First-principles data

[GGA-PBE] Y2Sc2InN5(1 0 0) surface (space group C2/m, no. 12), 4.8-Å-thick slab: surface energy = 2.62 J/m²
[GGA-PBEsol] TiWCr2C2(1 1 0) surface (space group P4mm, no. 99), 4.3-Å-thick slab (remark: doubtful): surface energy = 2.35 J/m²
[GGA-PBEsol] AuAg(11-20) surface (space group R-3m, no. 166), 5.7-Å-thick slab: surface energy = 1.19 J/m²
[MACE-MPA-0 (machine-learned potential)] CrAu4(1 1 0) surface (space group I4/m, no. 87), 13.8-Å-thick slab: surface energy = 0.97 J/m²
[DFT-LDA] Ti2NbN3(10-10) surface (space group P-3m1, no. 164), 5.2-Å-thick slab (remark: doubtful: it includes the strain energy of another functional's geometry): surface energy = 3.22 J/m²
[DFT-LDA] HPbOBr (space group Pnma), (100) surface, 10.9 Å film (remark: doubtful: it includes the strain energy of another functional's geometry): surface energy = 0.42 J/m²
[GGA-PBEsol] Au3AgIn (space group P3m1), (11-20) surface, 4.6 Å film (remark: doubtful: it includes the strain energy of another functional's geometry): surface energy = 0.88 J/m²
[GGA-PBE] CoNiGe2(0 1 0) surface (space group Pmc21, no. 26), 5.9-Å-thick slab: surface energy = 1.80 J/m²